Computed values

* Ca3GeN3 (space group R-3, #148), neutral V_N, relative to the pure elements, supercell of 28 atoms: DFT-r2SCAN formation enthalpy 2.1 eV
* La2BiO2 (space group I4/mmm): vdW-DF-cx DOS near EF (about ±0.4 eV) 0.164 states/eV per atom
* TaIrGe (space group F-43m), Co substituting for Ir, 1 in 8: DFT-HSE06 (remark: doubtful: it includes the strain energy of another functional's geometry) ΔE_sub 1.5 eV
* hafnon (hafnium silicate), Cd_Hf, substituted fraction x = 1/6: DFT-PBEsol ΔE_sub 12.1 eV
* ordered Ga0.625Al0.375P0.25As0.75 (space group Pm, #6): DFT-r2SCAN cell length a 6.876 angstrom, b-axis length 3.975 angstrom, unit cell dimension c 13.19 angstrom
* Pb8Sc5Zr3 (space group Cm, #8): DFT-HSE06 DOS near EF (about ±0.4 eV) 0.442 states/eV per atom
* BiZn2Y5 (space group I4/mcm, #140), In_Zn, substituted fraction x = 1/8: BEEF-vdW (remark: doubtful: it includes the strain energy of another functional's geometry) ΔE_sub -0.1 eV
* ordered YSc0.5Ga0.5N2 (space group C2/m, #12): HISS+SOC theoretical electronic band gap 2.2 eV
* PdNiGeSi (space group Pmc21), (010) surface, 11.8 Å film: DFT-r2SCAN DOS near EF (about ±0.2 eV) 0.462 states/eV per atom
* Al4CuTi (space group I4/mmm, #139): DFT-PBEsol DOS near EF (about ±0.4 eV) 0.820 states/eV per atom
* Cu2NiCo4 (11-20) surface (space group R3m, #160), 4.9 Å thick: WC work function φ 4.2 eV
* Ca2Rh (space group Fm-3m), Pb substituting for Rh, 1 in 16: DFT-HSE06 DOS near EF (about ±0.4 eV) 0.451 states/eV per atom
* ordered NbW0.5Mo0.5 (space group P4/mmm, #123), neutral C_i, 32-site supercell: DFT-r2SCAN largest host-atom relaxation distance 0.327 angstrom
* TaBiSn2O6 (space group R3, #146): DFT-HSE06 theoretical largest energy gap near the Fermi level 2.904 eV, theoretical highest occupied to lowest unoccupied eigenvalue gap 2.904 eV
* Ga6Co5 (001) surface (space group Immm, #71), 6.0 Å thick: DFT-r2SCAN work function φ 4.8 eV
* PtIr3B8 (space group Fmm2, #42): DFT-PBEsol DOS near EF (about ±0.4 eV) 0.301 states/eV per atom, mixing enthalpy with respect to Pmmn IrB2 and Pmmn PtB2 8.075 meV per atom
* Sc2Ge (001) surface (space group P4/nmm, #129), 22.3 Å thick: DFT-PBEsol surface formation energy 1.0 J m-2
* Ag3CuLi4Sr4O8 (space group Pm, #6): DFT-PBEsol V/N 15 A^3/atom
* Zn2Ni2NbTi, (10-10)-oriented film, thickness ≈ 15 Å: DFT (LDA) DOS near EF (about ±0.2 eV) 0.757 states/eV per atom
* TiTa2 (space group P6_3/mmc, #194): WC DOS near EF (about ±0.4 eV) 1.212 states/eV per atom
* In8Sr (space group I4/mmm, #139): BEEF-vdW DOS near EF (about ±0.2 eV) 0.443 states/eV per atom
* digallium pentatelluride (space group I4/m, #87), Mn_Te (4-fold site), substituted fraction x = 1/20: MACE-MPA-0 (machine-learned potential) ΔE_sub 0.0 eV
* SrAgVO4 (space group P21/m): DFT-PBEsol cell length a 5.675 angstrom, b-axis length 6.155 angstrom, unit cell dimension c 6.605 angstrom
* Ti2Al2GeO9 (space group C2/m, #12), H_O (site 3 of 7), substituted fraction x = 1/18: DFT (LDA) (remark: doubtful: it includes the strain energy of another functional's geometry) ΔE_sub 4.0 eV
* RbCuC2 (space group P4/mmm), (110) surface, 12.6 Å film: optB88-vdW theoretical smallest direct gap 1.897 eV
* SnZr2 (101) surface (space group I4/mcm, #140), 6.6 Å thick: HISS theoretical electronic band gap 0.0 eV
* YLaS2 (space group R-3m, #166): DFT-HSE06 (remark: doubtful: it includes the strain energy of another functional's geometry) formation enthalpy -2.3 eV/atom
* La3Te2S (space group P-3m1), neutral La vacancy (next to 6 Te), 24-atom cell: DFT (LDA) DOS near EF (about ±0.4 eV) 0.587 states/eV per atom
* G-phase Al12Mn, Ti_Al, substituted fraction x = 1/24: SCAN DOS near EF (about ±0.4 eV) 0.378 states/eV per atom
* TlAuBr4 (space group C2/m, #12): rVV10 (remark: without LO-TO splitting) maximum zone-center phonon frequency (no LO-TO splitting) 222 1/cm
* Cu2AuPd2 (001) surface (space group C2/m, #12), 4.3 Å thick: DFT-PBEsol work function φ 4.8 eV
* Al4InBAs6 (space group P3m1, #156), Ti_In, substituted fraction x = 1/4: TM (remark: doubtful: the moment doesn't fit the electron count, so bands are partly filled on this k-mesh) theoretical largest energy gap near the Fermi level 0.259 eV, theoretical highest occupied to lowest unoccupied eigenvalue gap 0.000 eV